Task: estimate the HISS result for a neutral selenium vacancy (site 9 of 9) in triclinic Ta2Sn3SSe9 (#1) (supercell of 30 atoms).
Answer: calculated largest gap near E_F 0.704 eV and calculated energy gap between occupied and unoccupied states 0.704 eV

Task: estimate the PBEsol result for orthorhombic La2Ni2Ga (#65).
Answer: density of states within about 0.4 eV of the Fermi energy 0.780 states/eV per atom

Task: estimate the rev-vdW-DF2 result for hexagonal Pd6Ge2As(10-10) (#189) (t_film = 11.9 Å).
Answer: density of states within about 0.2 eV of the Fermi energy 0.312 states/eV per atom

Task: estimate the r²SCAN+D3(BJ) result for neutral antisite gallium on the indium sublattice in hexagonal InGaS2 (#186) (pure-element reservoirs, 32-atom supercell).
Answer: energy of formation -0.26 eV